Calculated properties

| Crystal | System | Method | Remark | Result |
|---|---|---|---|---|
| atomic F adsorbed on Si(111), with one OH on each top Si atom | coverage 0.87 per nm² | r²SCAN+rVV10 | an idealized termination; a bond of the surface opens | distortion energy of the surface on adsorption 2.06 eV; interaction energy of the strained adsorbate and surface in the distortion/interaction analysis -5.86 eV; nonlocal dispersion contribution to the adsorption energy -0.09 eV; ΔZPE_ads 0.06 eV; largest harmonic wavenumber of the adsorbed species 811 cm^-1 |
| Ta(NMe2)5 adsorbed on amorphous Al2O3 with 7.2 OH per nm² | coverage 0.45 per nm², intact | r²SCAN+rVV10 | partly dissociated, with a bond stretched by over 18%; one small patch, and a learned potential made the glass; the surface is metastable, as it has a lower form; at best metastable, as a reacted form is lower in r2SCAN+rVV10; a bond of the surface opens | distortion energy of the surface on adsorption 2.22 eV; distortion energy of the adsorbate, E_dist,ads 1.73 eV; interaction energy of the strained adsorbate and surface in the distortion/interaction analysis -5.56 eV; nonlocal dispersion contribution to the adsorption energy -0.94 eV |
| Cl2 adsorbed on α-cristobalite SiO2(101) with 4.9 single silanols per nm² | coverage 0.61 per nm², intact | r²SCAN+rVV10 | - | distortion energy of the surface on adsorption 0.09 eV; distortion energy of the adsorbate, E_dist,ads 0.01 eV; interaction energy of the strained adsorbate and surface in the distortion/interaction analysis -0.46 eV; nonlocal dispersion contribution to the adsorption energy -0.14 eV; ΔZPE_ads 0.02 eV; largest harmonic wavenumber of the adsorbed species 502 cm^-1 |
| BF3 adsorbed on fluorinated monoclinic HfO2(001) with 7.6 bridging F per nm² | coverage 0.95 per nm², intact | r²SCAN+rVV10 | one of several forms of this termination; the surface is metastable, as it has a lower form | distortion energy of the surface on adsorption 1.10 eV; distortion energy of the adsorbate, E_dist,ads 2.31 eV; interaction energy of the strained adsorbate and surface in the distortion/interaction analysis -4.97 eV; nonlocal dispersion contribution to the adsorption energy -0.30 eV; ΔZPE_ads 0.04 eV; largest harmonic wavenumber of the adsorbed species 1293 cm^-1 |
| C2H2 adsorbate on a hydroxylated TiO2(001) anatase surface with a terminal OH coverage of 4.7 per nm² | coverage 0.78 per nm², intact | r²SCAN+rVV10 | the real surface's reconstruction is left out | distortion energy of the surface on adsorption 0.04 eV; distortion energy of the adsorbate, E_dist,ads 0.00 eV; interaction energy of the strained adsorbate and surface in the distortion/interaction analysis -0.40 eV; nonlocal dispersion contribution to the adsorption energy -0.10 eV; ΔZPE_ads 0.03 eV; largest harmonic wavenumber of the adsorbed species 3481 cm^-1 |